W(110) (bare) against a-Si$_{3}$N$_{4}$ terminated by NH$_{2}$ at 4.3 per nm² and NH at 4.3 per nm², initial uptake of tricarbonyl(cycloheptatriene)molybdenum after the inhibitor acetylacetone (enol) (100 Pa; a full layer wherever it stays), gas-phase precursor at a pressure of 10 Pa
functional: transition-state theory on r²SCAN+rVV10 (no better than guessing on published processes)
remark: this method missed its lab check on sticking probabilities; first steps on ideal surfaces, not a film's selectivity; one patch of a glass that a learned potential made; the slab has a lower form; this approach missed its lab check on selectivity; uptake on W(110) is rough
log10 uptake rate on W(110) minus log10 uptake rate on Si$_{3}$N$_{4}$ at 150 °C: -8.3
log10 uptake rate on W(110) minus log10 uptake rate on Si$_{3}$N$_{4}$ at 250 °C: -7.3
log10 uptake rate on W(110) minus log10 uptake rate on Si$_{3}$N$_{4}$ at 350 °C: -6.6